We ran r²SCAN+rVV10 on Al2SbAs (space group Pmn21) and found that its crystal density is 4.04 g/cm^3, its decomposition energy (negative if stable) is 40 meV per atom and its cohesive energy (E_coh) is 3.72 eV/atom.

When hafnium oxide (space group Pca21) is calculated with DFT (r2SCAN), the crystal density is 10.47 g/cm^3, the decomposition energy (negative if stable) is 20 meV per atom and the cohesive energy (E_coh) is 7.80 eV/atom. In experiments on HfO2 (phase not stated), the density is 10.01 g/cm³ and the cohesive energy is 7.815 eV per atom (heats of formation).

When zircon-type scandium vanadate (space group I41/amd) is calculated with DFT (r2SCAN), the crystal density is 3.78 g/cm^3, the decomposition energy (negative if stable) is -55 meV per atom and the cohesive energy (E_coh) is 6.48 eV/atom. Experimentally, it has a density of 3600 kg/m³.

We ran DFT (r2SCAN) on GaCuIr4Ti2 (space group P4/mmm) and found that its crystal density is 14.82 g/cm^3, its decomposition energy (negative if stable) is 19 meV per atom, its cohesive energy (E_coh) is 6.31 eV/atom and its N(E_F) is 0.12 per eV per atom.

We ran r²SCAN+U on vanadium dioxide (space group Cmcm) and found that its crystal density is 3.86 g/cm^3. In the lab, VO2 (P21/c) shows a density of 4.65 g/cm³.

When SnB2O5 (space group P21/c) is calculated with DFT (r2SCAN), the crystal density is 5.39 g/cm^3, the decomposition energy (negative if stable) is 77 meV per atom and the cohesive energy (E_coh) is 5.94 eV/atom.

When Tb7As3Se6 (space group P-31m) is calculated with r²SCAN+rVV10, the crystal density is 6.91 g/cm^3 and the decomposition energy (negative if stable) is 17 meV per atom.

We ran DFT (r2SCAN) on CuBa3NaTe4 (space group R3m) and found that its crystal density is 4.88 g/cm^3, its decomposition energy (negative if stable) is 60 meV per atom and its cohesive energy (E_coh) is 3.80 eV/atom.

We ran DFT (r2SCAN) on InPt2NiTe2 (space group P63/mmc) and found that its crystal density is 11.32 g/cm^3, its decomposition energy (negative if stable) is 74 meV per atom, its cohesive energy (E_coh) is 4.17 eV/atom and its N(E_F) is 0.58 per eV per atom.

When Ce2SrO4 (space group R-3m) is calculated with DFT (r2SCAN), the crystal density is 6.29 g/cm^3, the decomposition energy (negative if stable) is 29 meV per atom and the cohesive energy (E_coh) is 6.45 eV/atom.

When Hf7Ca2O16 (space group P-31c) is calculated with DFT (r2SCAN), the crystal density is 8.65 g/cm^3, the decomposition energy (negative if stable) is 3 meV per atom and the cohesive energy (E_coh) is 7.51 eV/atom. When Hf7Ca2O16 (R-3) is measured, the density is 8.346 g/cm³ (powder).

When AgThCsPo3 (space group Cmmm) is calculated with r²SCAN+rVV10, the crystal density is 7.67 g/cm^3, the decomposition energy (negative if stable) is 12 meV per atom and the cohesive energy (E_coh) is 3.87 eV/atom.

When iron(II) oxide (space group C2/m) is calculated with DFT (r2SCAN), the crystal density is 5.37 g/cm^3, the decomposition energy (negative if stable) is 183 meV per atom and the cohesive energy (E_coh) is 5.00 eV/atom. In the lab, FeO (Fm-3m) shows a cohesive energy of 4.84 eV per atom. In the lab, FeO (wüstite, Fm-3m) shows a density of 5.7 g/cm³.

When SnFe16Sr16Ba7N32 (space group P1) is calculated with DFT (r2SCAN), the crystal density is 4.73 g/cm^3 and the cohesive energy (E_coh) is 4.43 eV/atom.

We ran r²SCAN+rVV10 on Cd5MgCs4Te8 (space group I222) and found that its crystal density is 5.22 g/cm^3, its decomposition energy (negative if stable) is 0 meV per atom and its cohesive energy (E_coh) is 2.69 eV/atom.

We ran DFT (r2SCAN) on MoLa3N5 (space group I4/mcm) and found that its crystal density is 6.85 g/cm^3, its decomposition energy (negative if stable) is 9 meV per atom and its cohesive energy (E_coh) is 5.99 eV/atom.